DFT results

We ran DFT-r2SCAN on a neutral Co vacancy in cubic V2MoCo (Fm-3m) (32-atom simulation cell) and found that its electronic density of states near the Fermi level (within about 0.4 eV) is 0.832 states/eV per atom, its spin polarization around the Fermi energy is 31.67 %, its M_tot per cell is 6.191 μ_B and its maximum local spin moment is 1.388 μ_B.
We ran DFT-HSE06 on CaCoGa4 (Pmma) and found that its electronic density of states near the Fermi level (within about 0.4 eV) is 0.228 states/eV per atom.
We ran DFT-HSE06 on tetragonal IrGa4Al (I4/mcm) and found that its electronic density of states near the Fermi level (within about 0.4 eV) is 0.284 states/eV per atom.
We ran SG4 on trigonal BaYCu2Ge2 (P-3m1) and found that its electronic density of states near the Fermi level (within about 0.4 eV) is 0.409 states/eV per atom.
When substitutional Ta on the Fe site in cubic Fe3Ge (Pm-3m) (1 out of 24) is calculated with r2SCAN+rVV10, the electronic density of states near the Fermi level (within about 0.4 eV) is 0.441 states/eV per atom, the spin polarization around the Fermi energy is -8.05 %, the M_tot per cell is 59.36 μ_B and the maximum local spin moment is 2.804 μ_B.
When substitutional As on the S site (next to 3 Mo) in monoclinic TiMo3S2Se6 (Cm) (1 out of 4) is calculated with HSE06+D3(BJ), the electronic density of states near the Fermi level (within about 0.4 eV) is 0.237 states/eV per atom.
When a neutral H interstitial in tetragonal MgZr2In (I4/mmm) (32-atom simulation cell) is calculated with DFT-PBEsol, the electronic density of states near the Fermi level (within about 0.4 eV) is 0.831 states/eV per atom.
When substitutional Rh on the Nb site in delta′-niobium(III) nitride (1 out of 18) is calculated with DFT-HSE06, the electronic density of states near the Fermi level (within about 0.4 eV) is 0.133 states/eV per atom.
We ran TM on a neutral Pt vacancy in monoclinic Zr2PtNiGe4 (Pm) (32-atom simulation cell) (remark: doubtful: the cell, or its vacuum, may be too small for this result) and found that its electronic density of states near the Fermi level (within about 0.4 eV) is 0.558 states/eV per atom.
When a neutral Cu-on-Co antisite in Co3Cu3S8 (R-3m) (28-atom cell) is calculated with DFT (LDA), the electronic density of states near the Fermi level (within about 0.4 eV) is 0.684 states/eV per atom.
When a neutral Zn vacancy (8-fold site) in Ba4Zn3 (R-3m) (28-atom cell) is calculated with DFT-PBEsol, the electronic density of states near the Fermi level (within about 0.4 eV) is 1.109 states/eV per atom.
We ran vdW-DF-cx on tetragonal Fe3Pt2Pd3 (P-4m2) and found that its electronic density of states near the Fermi level (within about 0.4 eV) is 0.912 states/eV per atom, its spin polarization around the Fermi energy is -44.47 % and its maximum local spin moment is 2.994 μ_B.
When a neutral Si vacancy (9-fold site) in hexagonal Co6ZrSi4 (P-6m2) (33-atom simulation cell) is calculated with DFT-PBEsol, the electronic density of states near the Fermi level (within about 0.4 eV) is 0.875 states/eV per atom.
We ran HSEsol on substitutional Pd on the Si site in A15 trimolybdenum silicide (Pm-3n) (25% Pd-doped) and found that its electronic density of states near the Fermi level (within about 0.4 eV) is 0.391 states/eV per atom.
When a neutral Zn-on-Zr antisite in HfZrZn4 (F-43m) (24-atom cell) is calculated with DFT (LDA), the electronic density of states near the Fermi level (within about 0.4 eV) is 0.761 states/eV per atom.
We ran DFT-r2SCAN on tetragonal Ta2Pd9Au (P4/mmm) and found that its electronic density of states near the Fermi level (within about 0.4 eV) is 0.277 states/eV per atom.
We ran AM05 on tetragonal La6YS8 (I4/mmm) and found that its electronic density of states near the Fermi level (within about 0.4 eV) is 0.449 states/eV per atom.
When orthorhombic W2TiMoS8 (Pmm2) is calculated with rVV10, the electronic density of states near the Fermi level (within about 0.4 eV) is 0.306 states/eV per atom.
We ran DFT-PBEsol on Pb substituting for Bi in Sr3Pd4Bi2Sb2 (P-3m1) (1 in 8) and found that its electronic density of states near the Fermi level (within about 0.4 eV) is 0.357 states/eV per atom.
We ran rVV10 on trigonal TaW3Se5Te3 (P3m1) and found that its electronic density of states near the Fermi level (within about 0.4 eV) is 0.286 states/eV per atom.
When a neutral Ni vacancy (next to 2 Fe, 2 Ge and 8 Ni) in tetragonal FeNi6Ge (P4/mmm) (32-atom simulation cell) is calculated with DFT-PBEsol, the electronic density of states near the Fermi level (within about 0.4 eV) is 0.825 states/eV per atom, the spin polarization around the Fermi energy is -30.13 %, the M_tot per cell is 20.71 μ_B and the maximum local spin moment is 2.937 μ_B.
We ran DFT-PBEsol on Co substituting for Ni in Pu2Ni2Sn (P4/mbm) (25% Co) (remark: not the ground state; doubtful) and found that its electronic density of states near the Fermi level (within about 0.4 eV) is 2.604 states/eV per atom, its spin polarization around the Fermi energy is 78.34 %, its M_tot per cell is 19.57 μ_B and its maximum local spin moment is 4.617 μ_B.
We ran r2SCAN+SOC on a neutral Al vacancy (site 2 of 4) in trigonal YZr3Al8 (P3m1) (36-atom simulation cell) and found that its electronic density of states near the Fermi level (within about 0.4 eV) is 0.533 states/eV per atom.
We ran DFT-HSE06 on orthorhombic SrAg5Se4 (Immm) and found that its electronic density of states near the Fermi level (within about 0.4 eV) is 0.341 states/eV per atom.